First-principles data

[r2SCAN] epsilon-tantalum mononitride [No. 189]: theoretical band gap = 0.0 eV [observed: band gap 0 eV (ε, hexagonal, a metal, no gap)]
[HSE06] VIrGe [No. 216]: theoretical band gap = 1.2 eV